crystal; symmetry; system; method; remark; ΔH relative to P-6m2 [meV/atom]
Co3Ni; P6_3/mmc; pressurized to 8 GPa; RPA@PBEsol; doubtful: it includes the strain energy of another functional's geometry; -32.82